hexagonal CsCuZn2Se3 (cesium copper zinc selenide) (P6_3/mmc, #194); HSE06 hybrid DFT; net magnetic moment 0.00 μB per atom
CdMnTe2 (Pmc21); r2SCAN+rVV10; volume 32.7 Å³ per atom
rhombohedral Cs5Lu3Cr2S10 (cesium lutetium chromium sulfide) (R-3m, #166); r2SCAN+rVV10 (remark: the magnetic order is undecided); largest atomic moment 2.97 μB; magnetisation 0.00 T; lead of parallel spins over the best other order 0.0 meV per magnetic atom
tetragonal LaIr2Al2 intermetallic (I4/mmm, #139); r2SCAN meta-GGA; formation energy -0.93 eV per atom
monoclinic ZnSiO3 (Cc, #9), ISPIN = 1; r2SCAN meta-GGA; formation energy -2.39 eV per atom [measured: ZnSiO3 (phase not stated): formation enthalpy = -2.612 eV/atom (298 K)]
trigonal Zn7ClO43N13 (P3, #143); r2SCAN+rVV10; net magnetic moment 0.00 μB per atom
rhombohedral LiTaS2 (lithium tantalum sulfide) (R3m, #160); r2SCAN meta-GGA; volume 15.7 Å³ per atom
monoclinic La2CuMnO6 (lanthanum copper manganese oxide) (P2_1/c, #14); r2SCAN meta-GGA; net magnetic moment 0.40 μB per atom
hexagonal SrHgPb intermetallic (P6_3/mmc, #194); r2SCAN meta-GGA; formation energy -0.54 eV per atom
tetragonal SrMnP (strontium manganese phosphide) (P4/nmm, #129); r2SCAN+rVV10; volume 24.3 Å³ per atom
monoclinic LuCu3BeS4 (lutetium copper beryllium sulfide) (Pc, #7); r2SCAN meta-GGA; calculated least direct gap 1.92 eV
cubic Ca2SiS4 (Fd-3m, #227); HSE06 hybrid DFT; calculated least direct gap 1.74 eV